Calculated properties

La-Ag-Al compound La2Ag2Al3 (C2/m, no. 12), Ni_Al (5-fold site), 1 in 12 by r2SCAN → substitutional energy 0.46 eV
Nb-Au compound NbAu2 (P6/mmm, no. 191), Sc_Nb, 1 in 9 by r2SCAN (remark: doubtful) → substitutional energy -1.82 eV
Zr2S3Te (C2/m), Br substituting for S (site 2 of 3), 1 in 18 by PET-OMat-S+D3(BJ) (machine-learned potential) → substitutional energy -0.14 eV
Y-Ru-Au compound Y3Ru2Au (P4/mmm, no. 123), Li_Au, 1 in 4 by r2SCAN → substitutional energy 1.55 eV
Ga3Al4As7 (I-4m2), Hg substituting for Ga (site 1 of 2), 1 in 6 by r2SCAN+rVV10+SOC (remark: doubtful: it includes the strain energy of another functional's geometry) → substitutional energy 1.74 eV
La2Cd2PSbO2 (P4mm, no. 99), S_O, 1 in 8 by HSE06 → substitutional energy 3.41 eV
Ag2Sn3Se8 (C2/m), Al substituting for Sn (site 2 of 2), 1 in 6 by HSE06 → substitutional energy -0.72 eV
gamma′-TaCo3, As_Ta, 1 in 8 by PBEsol → substitutional energy 1.09 eV
scandium cobalt silicide Sc2Co3Si (P6_3/mmc, no. 194), Ge_Si, 1 in 6 by MS-B86bl (remark: doubtful: it includes the strain energy of another functional's geometry) → substitutional energy 0.33 eV
CdC4N2H4Cl2 (C2/m), Br substituting for Cl, 1 in 4 by r2SCAN → substitutional energy 0.32 eV
gupeiite (Fe3Si), Hf_Fe (next to 4 Fe and 4 Si), 1 in 24 by r2SCAN-L (remark: doubtful: it includes the strain energy of another functional's geometry) → substitutional energy 0.90 eV
MgCd5S2Se4 (R3, no. 146), In_Cd (next to 1 S and 3 Se), 1 in 10 by PBEsol → substitutional energy 0.95 eV
Zr5Pb3 (P63/mcm), Ti substituting for Zr (8-fold site), 1 in 20 by r2SCAN+SOC (remark: doubtful: it includes the strain energy of another functional's geometry) → substitutional energy 0.29 eV
Pt-In compound Pt2In3 (P-3m1, no. 164), Ga_Pt, 1 in 12 by optB88-vdW (remark: doubtful: it includes the strain energy of another functional's geometry) → substitutional energy 1.81 eV
chalcopyrite CuBS2, Co_Cu, 1 in 8 by LDA (remark: doubtful: it includes the strain energy of another functional's geometry) → substitutional energy 0.97 eV
CdI2-type HfTe2, Br_Te, 1 in 18 by r2SCAN+SOC (remark: doubtful: it includes the strain energy of another functional's geometry) → substitutional energy -0.60 eV
Ba4N2F (R-3m, no. 166), C_N, 1 in 8 by r2SCAN → substitutional energy 3.01 eV
Cs2CaCl2I2 (I4/mmm, no. 139), Br_I, 1 in 10 by PBEsol → substitutional energy -0.43 eV
Ba-Al compound Ba5Al6 (P-6m2, no. 187), Rb_Ba (5-fold site), 1 in 15 by MACE-MPA-0 (machine-learned potential) → substitutional energy 1.09 eV
Cs2HfBrI5 (I4mm, no. 107), Cl_Br, 1 in 4 by r2SCAN+rVV10 (remark: doubtful: it includes the strain energy of another functional's geometry) → substitutional energy -0.36 eV
SC16 GaAs, Ir_Ga, 1 in 16 by LAK (remark: doubtful: it includes the strain energy of another functional's geometry) → substitutional energy 1.74 eV
Lu2ScAlO6 (C2/m), Y substituting for Sc, 1 in 4 by vdW-DF2 (remark: doubtful: it includes the strain energy of another functional's geometry) → substitutional energy 0.79 eV
SnGeBi4Te8, Pb substituting for Bi (site 2 of 2) in a sheet, 1 in 8 by N12 (remark: doubtful) → substitutional energy 0.33 eV
Heusler ZrAu2In (Fm-3m), Zn substituting for Au, 1 in 16 by r2SCAN (remark: doubtful) → substitutional energy 0.95 eV